{"formula": "WCo3Al2", "sg": "P4/mmm", "case": "under biaxial strain of +1.5% in the (001) plane", "xc": "r²SCAN", "average DOS within approximately ±0.2 eV of the Fermi level [states/eV per atom]": 0.447, "E(ε) − E(0) [meV atom⁻¹]": 6.933, "average in-plane normal stress (+ tensile, − compressive) [GPa]": 6.113}
{"formula": "SrAu3Ag2", "sg": "P6/mmm", "xc": "OFR2", "average DOS within approximately ±0.2 eV of the Fermi level [states/eV per atom]": 0.397}
{"formula": "Mn3Si", "sg": "Pm-3n", "case": "fixed Mo3Si cell", "expt.": "unstrained Mn3Si (DO3, Fm-3m): ordered moment = 1.7 μB (for Mn, B site, neutron diffraction)", "xc": "DFT-LDA", "average DOS within approximately ±0.2 eV of the Fermi level [states/eV per atom]": 1.828, "spin polarization near EF [%]": 60.37, "maximum atom-resolved spin moment [μ_B]": 1.489}
{"formula": "WGeSi", "sg": "C2/c", "xc": "HISS", "average DOS within approximately ±0.2 eV of the Fermi level [states/eV per atom]": 0.264}
{"formula": "Sn3TaC", "sg": "Pm-3m", "xc": "r2SCAN+D3(BJ)+SOC", "average DOS within approximately ±0.2 eV of the Fermi level [states/eV per atom]": 0.683}
{"formula": "TaMoCuPt", "sg": "Pmmm", "xc": "r²SCAN", "average DOS within approximately ±0.2 eV of the Fermi level [states/eV per atom]": 0.852, "mean magnitude of the group velocity on the Fermi surface [10⁵ m/s]": 4.030, "directionally averaged bare plasma frequency [eV]": 5.822, "directionally averaged resistivity–mean free path product [10⁻¹⁶ Ω m²]": 7.429}
{"formula": "WGe2", "sg": "I4/mmm", "case": "uniaxial strain ∥ [110]: +1%", "xc": "HSE", "average DOS within approximately ±0.2 eV of the Fermi level [states/eV per atom]": 0.102, "E(ε) − E(0) [meV atom⁻¹]": 1.814, "stress along the uniaxial loading direction (positive for tension) [GPa]": 3.970}
{"formula": "Ca2Pd4SiGeSb2", "sg": "Amm2", "xc": "HSE", "average DOS within approximately ±0.2 eV of the Fermi level [states/eV per atom]": 0.327}
{"formula": "TiNb2", "sg": "Cmcm", "xc": "SCAN+rVV10", "average DOS within approximately ±0.2 eV of the Fermi level [states/eV per atom]": 1.399}
{"formula": "SrCaLa2Au", "sg": "P4/mmm", "case": "fixed SrCaLa2Rh cell", "xc": "r²SCAN", "average DOS within approximately ±0.2 eV of the Fermi level [states/eV per atom]": 1.306, "directionally averaged bare plasma frequency [eV]": 3.055, "in-plane Drude plasma frequency [eV]": 3.147, "bare c-axis plasma frequency ωp,c [eV]": 2.861, "directionally averaged resistivity–mean free path product [10⁻¹⁶ Ω m²]": 18.68, "bulk resistivity × MFP, basal plane [10⁻¹⁶ Ω m²]": 18.47}
{"formula": "BaAu2GaGe", "sg": "I-4m2", "xc": "r2SCAN+SOC", "average DOS within approximately ±0.2 eV of the Fermi level [states/eV per atom]": 0.429}
{"formula": "ZrRhNiCu", "sg": "Pmmm", "xc": "r²SCAN", "average DOS within approximately ±0.2 eV of the Fermi level [states/eV per atom]": 0.306, "mean magnitude of the group velocity on the Fermi surface [10⁵ m/s]": 2.961}
{"formula": "VNb3", "sg": "P4/mmm", "xc": "WC", "average DOS within approximately ±0.2 eV of the Fermi level [states/eV per atom]": 1.650, "mean magnitude of the group velocity on the Fermi surface [10⁵ m/s]": 4.121}
{"formula": "Cu3Au-type NbIr3", "case": "+2.25% equibiaxial strain in (001), other strain components zero", "xc": "HSE", "average DOS within approximately ±0.2 eV of the Fermi level [states/eV per atom]": 0.250, "mean magnitude of the group velocity on the Fermi surface [10⁵ m/s]": 7.810, "E(ε) − E(0) [meV atom⁻¹]": 36.14, "average in-plane normal stress (+ tensile, − compressive) [GPa]": 16.61}
{"formula": "VRuAgZn", "sg": "F-43m", "case": "on the lattice of VRuRhZn", "xc": "r²SCAN", "average DOS within approximately ±0.2 eV of the Fermi level [states/eV per atom]": 0.681, "mean magnitude of the group velocity on the Fermi surface [10⁵ m/s]": 3.291, "spin polarization near EF [%]": 27.22, "maximum atom-resolved spin moment [μ_B]": 1.510}
{"formula": "TaMo2Ga", "sg": "P4/mmm", "xc": "DFT-LDA", "average DOS within approximately ±0.2 eV of the Fermi level [states/eV per atom]": 0.746, "mean magnitude of the group velocity on the Fermi surface [10⁵ m/s]": 3.467}